DFT results

| compound | space group | expt. | theory | remark | formation energy [eV/atom] |
|---|---|---|---|---|---|
| RuCo2PdSi8 | P4/mmm | - | GGA-PBE | - | -0.37 |
| LaLuB6C6 | R3m, rhombohedral | - | GGA-PBEsol | - | -0.06 |
| Cd2AsI | P3m1, trigonal | - | DFT-LDA | doubtful: it includes the strain energy of another functional's geometry | -0.29 |
| zinc-blende InSb | F-43m, cubic | formation enthalpy = -30.5 kJ/mol (298.15 K) | PET-MAD-S 1.6 (machine-learned potential) | - | -0.24 |
| WReS2Te2 | P-6m2, hexagonal | - | PBE+D3(BJ) | - | -0.33 |
| Mo3TiSe8 | Pmm2 | - | SCAN | doubtful: it includes the strain energy of another functional's geometry | -0.74 |
| BaSr2Sn3O9 | P4/mmm, tetragonal | - | r2SCAN meta-GGA | - | -2.49 |
| NbSiC2 | P3m1 | - | SevenNet-0 (machine-learned potential) | - | -0.11 |
| FePt2Ge2 | Cmcm, orthorhombic | - | GGA-PBE | - | -0.27 |
| K2CuMnF6 | Fm-3m, cubic | - | PW91 | doubtful: it includes the strain energy of another functional's geometry | -2.40 |
| Sn3SSe2 | I4/mmm, tetragonal | - | r2SCAN+rVV10 | doubtful: it includes the strain energy of another functional's geometry | -0.45 |
| HfCrAs4 | Cm | - | MS2 | doubtful: it includes the strain energy of another functional's geometry | -0.39 |